Simulation summary

monoclinic HfO2 [No. 14], Ru_Hf, charge -1, spin 1/2, about C1 symmetry, nucleus: Ru with 6 O at 1.99 to 2.23 Å, part of the defect and with the most spin | r2SCAN on HSE06 geometries (remark: not checked against measurements; the sign means little, as η is near 1) | C_Q(¹⁰¹Ru): 130 MHz